With PBE0, we obtain for AlGaSb2 (aluminum gallium antimonide) (space group P-4m2, #115) (remark: doubtful: it includes the strain energy of another functional's geometry) a GaSb–AlSb mixing energy (F-43m endmembers as reference) of 2.865 meV per atom.